Simulation summary

At the MACE-MPA-0+D3(BJ) (machine-learned potential) level, Y2STeSe in Cm shows a bulk modulus of 28 GPa.
According to PET-OMAD-S (machine-learned potential), Ru6ZrSc5 in Immm has a bulk modulus of 146 GPa.
At the EAM (force field) level, Al5Ag3 in P4/mmm shows a bulk modulus of 88 GPa.
According to DFT (PBEsol), Ag3Pt in C2/m has a bulk modulus of 154 GPa.
At the PET-OMat-S (machine-learned potential) level, HgGeS in P3m1 shows a bulk modulus of 10 GPa.
According to SevenNet-0 (machine-learned potential), GaAl5IrCa in P4mm has a bulk modulus of 82 GPa.
At the HSE06 hybrid DFT level, CrMgRbCsH6 in P3m1 shows a bulk modulus of 20 GPa.
At the MACE-MPA-0 (machine-learned potential) level, Rb2O4ICl in C2/m shows a bulk modulus of 19 GPa.
According to DFT (PBEsol), Mo2RuTe4 in P-1 has a bulk modulus of 45 GPa.
According to SevenNet-l3i5 (machine-learned potential), La6MoO12 in R-3 has a bulk modulus of 117 GPa.
According to DFT (PBEsol), GaZn2Y3 in P-3m1 has a bulk modulus of 70 GPa.
At the HISS level, SnVO4 in Cmmm shows a bulk modulus of 266 GPa.